Calculated properties

With r²SCAN, we obtain for Br bound to the Ta vacancy in hexagonal TaN [P-62m] (minimum-energy Ta position, Br coordination: 6 N + 1 Ta) (remark: not checked against measurements; the small cell strains the interstitial, raising its energy; includes the vacancy's move to another kind of site) an interstitial Br–vacancy binding energy without zero-point correction (positive = attractive) of 4.95 eV and an E_bind(Br_i–vacancy) incl. ZPE (attraction positive) of 4.97 eV. With r²SCAN, we obtain for Br bound to the W vacancy in hexagonal WC [P-6m2] (Br with 6 C and 2 W neighbors) (remark: not checked against measurements; the small cell strains the interstitial, raising its energy) an interstitial Br–vacancy binding energy without zero-point correction (positive = attractive) of 7.73 eV and an E_bind(Br_i–vacancy) incl. ZPE (attraction positive) of 7.77 eV.